First-principles data

- hexagonal KIrS2 (P6_3/mmc): vdW-DF-cx theoretical band gap 1.1 eV
- tetragonal Na4Be4AsP3 (I4mm), at a pressure of 9 GPa: HSEsol theoretical band gap 2.1 eV
- CsTlPb2Cl6 (R3): HSE theoretical band gap 3.5 eV
- trigonal Zr3S5Te (P3m1), at a pressure of 3 GPa: optPBE-vdW theoretical band gap 0.0 eV